Simulation summary

| crystal | symmetry | system | theory | remark | result |
|---|---|---|---|---|---|
| gas-phase reaction B(OtBu)3 + NH3 → B(NH2)(OtBu)2 + tBuOH | - | - | r2SCAN-D4//PBE0-D3(BJ) | not checked against measurements | reaction enthalpy change, ΔH_rxn (298 K) 39.6 kJ/mol |
| substrate-free HfO₂ film 6 cation layers thick, cut parallel to the (001) plane of the monoclinic P21/c crystal | - | 2×1 cell, bare, doped with 2 Al for Hf and 1 O vacancy per 53 Å² cell, dopants in the middle layers | PBEsol on r2SCAN+rVV10 geometries | not checked against measurements | Al incorporation energy with corundum as the source and monoclinic HfO₂ as the sink 1.303 eV per Al; unsigned change in vacuum-level step relative to the undoped film 0.20 eV |
| monoclinic (P21/c) Hf0.5Zr0.5O2 with Ta on 6.25% of the cation sites and N on 3.12% of the anion sites | - | stress-free, one quasi-random Hf15Zr15Ta2O62N2 cell | r2SCAN+rVV10 | not checked against measurements | VRH bulk modulus 196 GPa; shear modulus (Voigt–Reuss–Hill average) 99 GPa |
| isolated Hf⁰–W⁰ atom pair | - | collision: head-on, energy: CM frame, electronic state: lowest found | scalar-relativistic ωB97M-V | not checked against measurements | distance of closest approach at 300 eV 0.970 Å; distance of closest approach at 1000 eV 0.751 Å; distance of closest approach at 3000 eV 0.573 Å |
| Mg₃Au | No. 194 | r²SCAN geometry | r²SCAN | - | Sharvin conductance per unit area through the (0001) plane 0.413 ×10¹⁵ S/m²; Sharvin conductance per unit area through the (101̄0) plane 0.541 ×10¹⁵ S/m²; Sharvin conductance per unit area through the (112̄0) plane 0.527 ×10¹⁵ S/m²; Sharvin conductance per unit area through the (101̄1) plane 0.534 ×10¹⁵ S/m² |
| clean W(110) | - | reaction MoO2Cl2 → MoO2Cl* + Cl* at a full inhibitor layer of trimethoxy(propyl)silane (bound by Si(nPr)(OMe)3 → SiC5H13O2* + CH2O* + ½ H2; 2.0 per nm²), less one molecule per cell,, cell footprint 1.48 nm² | r2SCAN+rVV10 | not checked against measurements; a higher saddle may lie on the way; from a constrained structure, not a true saddle; the reference layer relaxed to a lower form | transition-state energy referenced to the reactants at infinite separation -4.99 eV |
| the gas-phase dissociative ionization e⁻ + CH2ClI → CH2I⁺ + Cl + 2 e⁻ | - | - | B2GP-PLYP-D3(BJ)//ωB97X-D3(BJ) | this method's mean absolute error is over its lab check's limit | thermodynamic threshold energy at 0 K 11.58 eV |
| Ge(001)/Al₂O₃ interface structure | - | interface 1, the upper (001) face of Ge against Al2O3 | r²SCAN | one small model of the interface; the same calculation in HSE06 missed its lab check | VBO (VBM of Ge minus VBM of amorphous Al₂O₃) 1.65 eV; conduction band step going from Ge up to amorphous Al₂O₃ 2.46 eV |